Calculated properties

Fe7Al3 (R-3m) was studied in r2SCAN, where its energy of formation equals -0.1 eV per atom.

Ca2 N3 P1 (Cmce, orthorhombic) was studied in r2SCAN, where its energy of formation equals -1.3 eV per atom.

Co1 Sn4 (Ccce, orthorhombic) was studied in r2SCAN, where its energy of formation equals 0.1 eV per atom.

Within r2SCAN, S2 Sc3 (R-3m, rhombohedral) is found to have an energy of formation of -1.7 eV per atom.

Within r2SCAN, Co1 Ni3 Si4 (P2_1/m, monoclinic) is found to have an energy of formation of -0.5 eV per atom.

KLi2FeO3 (Cmcm) was studied in r2SCAN, where its energy of formation equals -1.8 eV per atom.

Within r2SCAN, Fe23 Mg6 (Fm-3m, cubic) is found to have an energy of formation of 0.1 eV per atom.

Ni1 Sn2 (Fm-3m, cubic) was studied in r2SCAN, where its energy of formation equals -0.1 eV per atom.